Computed values

[rev-vdW-DF2 with HSE06 band edges] YAl3N4 in #8, Sr_{Al} center, atomically ordered alloy, substitution at the 2a Wyckoff site, 4 neighbouring N atoms, average site–N distance 1.96 Å, atoms exchanged with the pure elements (remark: a lower state may be missing; not converged with the cell's size; not checked against measurements): E_form (E_F at midgap) = 2.08 eV, thermodynamically stable charge state at E_F = E_VBM + E_g/2 = -1 e
[HSE06-D3(BJ)//r²SCAN+rVV10] hydroxylated (010) surface of β-Ga2O3 with terminal and bridging OH densities of 5.8 and 5.8 nm⁻², respectively, reaction OH* + N2H4 → NHNH2* + H2O (surface group's replacement), slab model with a 1.37 nm² lateral cell (remark: not checked against measurements; the barrier may be largely the molecule's release from another site): activation barrier relative to the adsorbed state = 1.11 eV, TS energy vs. separated reactants = -0.29 eV, backward barrier from the adsorbed products = 0.03 eV
[PBEsol] Si(111) with a full monolayer of OH groups in on-top sites, band of the O-H stretch of weakly hydrogen-bonded OH bonded to Si (mixed with the O-H stretch of OH bonded to Si; one mode per cell) at the reacting site after the step O-H* + SiMe3(NMe2) → O-SiMe3* + HNMe2, computational cell 1.2 nm² in area (remark: an idealized termination; the product may have lower forms): bond length averaged over the stretching bonds = 0.977 Å
[optB88-vdW//rev-vdW-DF2] SiHI2 adsorbed on Si-terminated IrSi(011) (axes b < a < c) precovered with 2.5 CH2CHCH2 per nm², slab area 1.57 × 10⁻¹⁴ cm² per cell (remark: the same calculation in rev-vdW-DF2 missed its lab check on clean surfaces; the layer rearranges into a higher form than its reference, and a lower one may exist; an adsorbed state may be short-lived): change in adsorption energy relative to the clean surface (positive = weaker binding) = 0.32 eV